With DFT (PBEsol), we obtain for MgCu2SiSe3Te [Cm] a lowest optical phonon frequency at Γ (imaginary shown as negative) of 48.04 1/cm. Calculations on a neutral bromine antisite on the germanium site in cubic Cs2GeBr6 [Fm-3m, No. 225] (calculated in a cell of 36 atoms) with DFT (r2SCAN) yield a mean radial displacement of the defect's first coordination shell (positive outward) of 0.235 Å and a maximum host-atom displacement of 0.571 Å. Calculations on the (10-10) surface of hexagonal La6InSn2 [P-62m, No. 189] (thickness t = 7.5 Å) with DFT (PBEsol) yield a vacuum work function of 3.0 eV. Calculations on a nickel substitutional on chromium in orthorhombic chromium antimony triselenide (CrSbSe3) [Pnma, No. 62] (substituted fraction x = 1/8) with DFT (r2SCAN) yield a calculated ε(lowest unoccupied) − ε(highest occupied) of 0.035 eV.